Simulation summary

La_Hf + V_O complex at the (010)-plane 180° domain wall in Pca2₁ orthorhombic HfO2, no sign change of the tetragonal order parameter at the wall, polar sheets in register, charge +1 defect at (x, y, z) = (0, 0, 0) and (-0.25, -0.25, -0.25) of the nonpolar parent cell, 3-fold O site, one such defect every 53 Å² of wall
functional: LDA on r²SCAN+rVV10 geometries
remark: not checked against measurements; the defect's form is only metastable; uncorrected for its images' field, which can attract the wall; the defect changes its form as the wall passes
energy difference between the two domains (absolute value): 0.320 eV

Al-for-Hf substitution at the (100)-plane 180° ferroelectric domain wall in o-phase (Pca2_1) Hf0.5Zr0.5O2, defect in charge state -1 at (0, 0, 0) of the nonpolar parent phase's cell, one per 51 Å² of wall, cations ordered in alternate (001) layers, tetragonal pattern conserved, polar layers in registry
functional: r²SCAN on r²SCAN+rVV10 geometries
remark: not checked against measurements; the two domains differ here, though by symmetry they shouldn't; uncorrected for its images' field, which can attract the wall
energy difference between the two domains (absolute value): 0.033 eV